First-principles data

P63/mmc Mg(0001) on C2/c CaGa4O7(100)
functional: r²SCAN+rVV10 with HSE06 band edges
remark: this method failed a lab check: a barrier's change between two metals on one substrate
Schottky barrier Φn: 0.02 eV
Schottky barrier Φp: 4.46 eV

B2 HoMg (110)/cubic ScNiBi (110) junction
functional: r²SCAN+rVV10
smallest cross-interface atomic separation: 2.64 Å
interfacial dipole shift: -0.08 eV